Computed values

CCSD(T)//ωB97X-D3(BJ) gives gaseous Zn(OSiH3) (name: (siloxo)zinc) (remark: not checked against measurements; the ion is at best metastable) an adiabatic ionization energy of 8.69 eV.

LC-ωPBE-D3(BJ)/SMD//B3LYP-D4 predicts that the aqueous cleavage of the Si-O bond of Si(OSi(OH)3)2F-OSi(OH)3 (a cluster model of SiO2) by H3PO4 (3 additional explicit H₂O, etchant at 1 mol L⁻¹, associative reaction path) (remark: this method missed its lab check) has a Gibbs energy barrier at 25 °C (largest rise from the reactants or any minimum reached first) of 68.6 kJ/mol and a log10 of the Eyring rate per bond in s⁻¹ (25 °C, 1 mol/L of etchant) of 0.8.